HSE06 predicts that a Si monovacancy near the SiO₂/Si(001) interface (model 3) (7.6 Å into the Si from interface 1, at a site bonded to 4 Si) (remark: one site in one model; this method missed its lab check) has an E_t − E_v (0/-1), a-SiO₂ of 4.08 eV, a trap depth below the conduction band of amorphous SiO₂, 0/-1 transition of 3.40 eV, a thermodynamic charge-state transition energy (-1/-2) from the top of the silicon valence band of 0.95 eV, an energy from the -1/-2 defect level up to the conduction band minimum of silicon of 0.18 eV, an E_t − E_v (-1/-2), a-SiO₂ of 4.36 eV and a trap depth below the conduction band of amorphous SiO₂, -1/-2 transition of 3.11 eV.
HSE06 gives interstitially incorporated C close to where the SiO₂ film meets the 4H-SiC(11̄00) substrate (0.9 Å into the 4H-SiC from interface 1, bonded to 3 C at charge +2, bonded to 3 C + 1 Si at charge -2) (remark: one site in one model; includes a wider rearrangement of the stack; the defect moves or rebonds away from this site; this method missed its lab check) an E_t − E_v (+1/0), a-SiO₂ of 3.73 eV, a trap depth below the conduction band of amorphous SiO₂, +1/0 transition of 3.74 eV, a (0/-1) charge transition level above the VBM of 4H-SiC of 2.93 eV, an energy of the 4H-SiC CBM above the 0/-1 transition level of 0.20 eV, an E_t − E_v (0/-1), a-SiO₂ of 5.08 eV and a trap depth below the conduction band of amorphous SiO₂, 0/-1 transition of 2.39 eV.
HSE06 predicts that interstitial H near the SiO₂/GaN interfaces on both polar faces (1.6 Å into the amorphous SiO2 from interface 1, the Ga face, (0001), of GaN against SiO2, bonded to 1 O at charge +1, bonded to 1 Ga at charge -1) (remark: one site in one model; a metastable level; the H stays a proton, with its electrons on the stack's own atoms; this method missed its lab check) has an E_t − E_v (0/-1), a-SiO₂ of 2.96 eV and a trap depth below the conduction band of amorphous SiO₂, 0/-1 transition of 4.51 eV.
HSE06 predicts that an O vacancy near the interface of orthorhombic HfO2(100) on amorphous SiO2 (0.4 Å into the orthorhombic HfO2 from interface 2, at a site bonded to 2 Hf) (remark: one site in one model; this method missed its lab check) has an E_t − E_v (0/-2), a-SiO₂ of 5.72 eV and a trap depth below the conduction band of amorphous SiO₂, 0/-2 transition of 1.76 eV.